{"compound": "low-density amorphous InGaZnO4 (5.24 g/cm³)", "system": "O atom (bonded to 3 In; 3.98 Å from the defect) at interstitial H (charge +1; as a hydroxyl; nearest metals Zn at 2.6 Å, Zn at 2.6 Å, In at 2.8 Å, In at 2.9 Å and Ga at 3.2 Å)", "method": "HSE06 on r2SCAN geometries", "remark": "such values missed their lab check; a learned potential made the glass", "NQCC C_Q for ¹⁷O [MHz]": 6.14}
{"compound": "4-atom Cu cluster on TiN(111), with a full layer of O in the places of the next N, and H on one O in three", "system": "unreacted adsorbed state", "method": "RPBE", "remark": "the same calculation in r2SCAN+rVV10 missed its lab check; an idealized termination; the flat form isn't level", "energy of the heaped or upright form less the flat-lying form [eV]": -1.08}
{"compound": "shorted thin-film capacitor of wurtzite-structured Al0.67Sc0.33N(0001) with Si-terminated NiSi2(111) as top and bottom electrodes", "system": "8 cation planes thick, ordered alloy with zigzag chains of the rarer cation, fluorite-type NiSi2 strained to fit the film, abrupt single-domain model, planes counted from the interface that the polarization points away from", "method": "r2SCAN+rVV10", "remark": "not checked against measurements", "avg. cation Bader charge, cation plane no. 1 [e]": 2.22, "avg. cation Bader charge, cation plane no. 2 [e]": 2.23, "avg. cation Bader charge, cation plane no. 3 [e]": 2.23, "avg. cation Bader charge, cation plane no. 4 [e]": 2.23, "avg. cation Bader charge, cation plane no. 5 [e]": 2.23, "avg. cation Bader charge, cation plane no. 6 [e]": 2.23}
{"compound": "vapor-phase ligand metathesis of ScBr3 with SiH2Cl2 giving ScBr2Cl and SiH2BrCl", "method": "PBE0-D3(BJ)//ωB97X-D3(BJ)", "remark": "not checked against measurements; the saddle lies below the separated products", "activation enthalpy at 298 K relative to the separated reactants on the singlet surface [kJ/mol]": 4.1}
{"compound": "cubic diamond (C)", "system": "Si in an interstitial position, charge state -1, 1 unpaired electron, free-carrier scattering neglected, defect concentration 1 × 10²⁰ cm⁻³", "method": "HSE06 (partly with r2SCAN force constants) + T-matrix and Boltzmann transport", "remark": "the same calculation in r2SCAN missed its lab check on dopants that give free carriers; leaves out scattering by the defect's spin or reorientation; from a small supercell, whose images affect the defect strongly", "phonon thermal conductivity at 300 K with mean free paths limited to 20 nm by boundary scattering [W m⁻¹ K⁻¹]": 58.7, "phonon thermal conductivity at 300 K with mean free paths limited to 100 nm by boundary scattering [W m⁻¹ K⁻¹]": 146, "phonon thermal conductivity at 300 K with mean free paths limited to 1000 nm by boundary scattering [W m⁻¹ K⁻¹]": 277}
{"compound": "Al(CH3)2F adsorbed on Rh(211)", "method": "detailed balance with unit sticking on rev-vdW-DF2", "remark": "this method missed its lab check on binding energies; some starts fell apart, so it may be short-lived", "lg(k_des/s⁻¹) at T = 200 °C": -6.9, "lg(k_des/s⁻¹) at T = 300 °C": -2.7, "lg(k_des/s⁻¹) at T = 400 °C": 0.2}
{"compound": "clean (100) surface of MgO", "system": "C atom (in C2H3O2; bonded to 3 H and C) of reacted acetic acid (split into C2H3O2 (on Mg) and H (on O)), surface coverage 0.71 nm⁻²", "method": "PBEsol ΔSCF on r2SCAN+rVV10 geometries", "remark": "not checked against measurements; other products may be lower", "chemical shift ΔEb of the carbon 1s binding energy relative to carbon bonded to 3 hydrogen atoms and to carbon in AcOH vapour [eV]": -1.72}
{"compound": "Ti5Si3", "space_group": "#193", "system": "vacancy-mediated migration of Li, substitutional on the Ti site, paired with V_Ti", "method": "RPBE on r2SCAN geometries", "remark": "not checked against measurements; activation energies built on it missed their lab check", "migration barrier Em (∥ [001]) [eV]": 2.40, "upper-bound activation energy for migration in three dimensions [eV]": 2.58, "peak energy of the highest impurity–vacancy exchange step, measured from the most strongly bound impurity–vacancy pair [eV]": 1.47}